[HSE06] Si3N4 on the polar faces of GaN, N atom (bonded to 3 Si at 1.68 to 1.71 Å; 3.6 Å into the amorphous Si3N4 from the interface at the N face (000-1) of GaN) in a stack (remark: one small model of the interface): ground-state N partial charge from intrinsic atomic orbitals = -1.14 e
[HSE06] SiO2 on the polar faces of GaN, N atom (bonded to 4 Ga at 1.94 to 2.05 Å; 2.0 Å from the defect's centre; 1.2 Å into the GaN from the interface at the Ga face (0001) of GaN) at a Ga dangling bond (backed by three N) (charge 0; spin moment 1 μB; 0.6 Å into the GaN from the interface at the Ga face (0001) of GaN) in a stack (remark: one small model of the interface): ground-state N partial charge from intrinsic atomic orbitals = -0.82 e
[HSE06] SiO2 on Si3N4 (model 2), N atom (bonded to 2 Si at 1.62 to 1.63 Å with an angle of 127°; 0.0 Å from the defect's centre; 5.1 Å into the amorphous Si3N4 from the interface) at an N dangling bond (backed by two Si) (charge -1; 5.1 Å into the amorphous Si3N4 from the interface) in a stack (remark: one small model of the interface): ground-state N partial charge from intrinsic atomic orbitals = -1.19 e
[HSE06] pseudomorphic Al0.25Ga0.75N on GaN(0001), N atom (bonded to 1 Al at 1.90 Å and 3 Ga at 1.96 Å; 6.1 Å into the Al0.25Ga0.75N from the interface at the Ga face (0001) of GaN) in a stack (remark: one small model of the interface; the alloy is an ordered stand-in): ground-state N partial charge from intrinsic atomic orbitals = -0.91 e